Task: estimate the LDA result for the V_Cd⁰ defect (site 2 of 2) in ordered Cd0.5Zn0.5S (#25) (24-atom cell, from the pure elements) (remark: doubtful: it includes the strain energy of another functional's geometry).
Answer: formation energy 4.17 eV

Q: What does r²SCAN give for the Mo3Cr (110) surface (#123) (8.7 Å film)?
A: The E_vac − EF is 4.60 eV.

Task: estimate the HSE12s result for TaW3Se6Te2 (#25).
Answer: average DOS within approximately ±0.4 eV of the Fermi level 0.180 states/eV per atom

Q: What does r2SCAN+SOC give for Pt4AgZn5 (P4/mmm)?
A: The average DOS within approximately ±0.2 eV of the Fermi level is 0.227 states/eV per atom.

Q: What does PBEsol+DMFT give for the Fe5Pt2PdNi2 (110) surface (#47) (4.3 Å film)?
A: The highest long-lived on-site d-electron moment in the paramagnetic (PM) phase is 2.800 Bohr magnetons and the max. instantaneous d moment is 2.945 Bohr magnetons.

Task: estimate the r2SCAN+SOC result for a neutral Mg vacancy (next to 1 Hf, 5 Mg and 8 Ni) in Mg3HfNi4 (P4/mmm) (32-atom cell).
Answer: average DOS within approximately ±0.4 eV of the Fermi level 0.585 states/eV per atom

Task: estimate the SevenNet-l3i5 (machine-learned potential) result for CaAg2In (#194).
Answer: wavenumber of the lowest-lying optical phonon at the Brillouin zone centre (negative if imaginary) 14.87 cm^-1

Task: estimate the GGA-PBEsol result for the Cu2Al3 (11-20) surface (#164) (6.1 Å film).
Answer: γ_surf 1.16 J m⁻²

Task: estimate the AM05 result for the W_Cu defect in SrCuO2 (#63) (1 in 8) (remark: doubtful: it includes the strain energy of another functional's geometry).
Answer: ΔE_sub -1.04 eV

Q: What does r2SCAN+rVV10 give for ZrSi3S8 (#164) (remark: doubtful: the cell and its end members may not have kept one structure)?
A: The mixing energy relative to SiS2 and ZrS2 in the P-3m1 structure is 124.3 meV per atom.

Task: estimate the B3LYP result for MgCdZn2Se4 (Pmm2).
Answer: calculated widest DOS gap near the Fermi level EF 2.557 eV and calculated E_LUMO − E_HOMO 2.557 eV

Q: What does HSE give for HgMoNi2 (P4/mmm)?
A: The V/N is 13.9 Å^3/atom.

Q: What does GGA-PBEsol give for the PtNi2Si4 (11-20) surface (#166) (5.5 Å film) (remark: doubtful)?
A: The average DOS within approximately ±0.2 eV of the Fermi level is 0.312 states/eV per atom.

Q: What does MACE-MPA-0 (machine-learned potential) give for the (110) surface of Y3CoTe (P21/m) (13.8 Å film)?
A: The γ_surf is 0.92 J m⁻².

Q: What does r²SCAN give for the Hf_Y defect in Y2RuNi (#123) (1 in 16)?
A: The average DOS within approximately ±0.4 eV of the Fermi level is 0.465 states/eV per atom.

Task: estimate the DD-RSH-CAM result for gallium orthovanadate (#30).
Answer: calculated widest DOS gap near the Fermi level EF 4.276 eV and calculated E_LUMO − E_HOMO 4.276 eV

Q: What does HSE give for the IrBiSb (100) surface (#14) (12.2 Å film) (remark: doubtful)?
A: The E_vac − EF is 4.61 eV.

Q: What does GGA-PBEsol give for a (11-20)-oriented film of ScCuO2 (about 10 Å thick, with In for the outermost Sc)?
A: The mean distance to the closest neighbouring atom is 1.867 angstrom, the thickness between the outermost atoms is 8.066 angstrom and the nearest-neighbour separation between a substitutional atom and the host film is 2.020 angstrom.

Q: What does GGA-PBEsol give for the Ca_Co⁰ defect in double perovskite Ca2CoTeO6 (40-atom cell)?
A: The net spin magnetic moment per cell is 9 Bohr magnetons and the highest spin magnetic moment among all atomic sites is 2.496 Bohr magnetons.

Q: What does r2SCAN+SOC give for the Ti4Pt5Zn (101) surface (#123) (11.1 Å film)?
A: The E_vac − EF is 4.21 eV.

Q: What does r²SCAN give for the As_S defect in ordered Mg0.25Zn0.75S (#215) (1 in 16)?
A: The net spin magnetic moment per cell is 1 Bohr magnetons and the highest spin magnetic moment among all atomic sites is 0.359 Bohr magnetons.

Task: estimate the HSE result for Ca3SnSe4 (#123).
Answer: V/N 26.6 Å^3/atom

Task: estimate the PET-OMat-S (machine-learned potential) result for the (100) surface of BaCaLa (P4/nmm) (5.9 Å film).
Answer: γ_surf 0.45 J m⁻²

Q: What does r²SCAN give for Cu substituting for Ga in Ba2GaAl (R3m) (1 in 7)?
A: The unit-cell edge length a is 4.499 angstrom, the c-axis lattice parameter is 27.75 angstrom, the mean distance between the dopant and its 3 nearest neighbours is 2.558 angstrom and the atomic volume change ΔΩ/Ω0 is -0.301 %.

Task: estimate the rVV10 result for a neutral Sn vacancy (next to 6 Se) in Ti2Sn2SSe7 (P1) (36-atom cell).
Answer: average outward displacement of the defect's nearest neighbors -0.243 angstrom and maximum host-atom displacement 1.745 angstrom

Q: What does r²SCAN give for Na4Zn2FeCuF12 (#8)?
A: The net magnetization is 0.25 μ_B/atom.

Q: What does GGA-PBEsol give for the (010) surface of Bi3AsSe2 (C2/c) (13.8 Å film)?
A: The average DOS within approximately ±0.2 eV of the Fermi level is 0.481 states/eV per atom.

Task: estimate the GGA-PBEsol result for Te substituting for S in PtSbS (P213) (1 in 8).
Answer: average DOS within approximately ±0.4 eV of the Fermi level 0.417 states/eV per atom

Task: estimate the HSE12 result for the (11-20) surface of BeHgS2 (R3m) (9.3 Å film).
Answer: calculated lowest direct band-gap energy E_dir 2.772 eV

Task: estimate the HSE result for an isolated sheet of MnTeMoO6 (#18) (2 layers) (remark: not the ground state).
Answer: highest spin magnetic moment among all atomic sites 4.591 Bohr magnetons

Q: What does HSE give for the In_Sb defect (site 2 of 3) in hexagonal Sb2Te (1 in 24) (remark: doubtful: it includes the strain energy of another functional's geometry)?
A: The ΔE_sub is -0.59 eV.

Q: What does r2SCAN+D3(BJ) give for the Sn_As defect (site 1 of 4) in ordered In0.25Ga0.75P0.5As0.5 (#160) (1 in 12) (remark: doubtful)?
A: The net spin magnetic moment per cell is 0.218 Bohr magnetons and the highest spin magnetic moment among all atomic sites is 0.021 Bohr magnetons.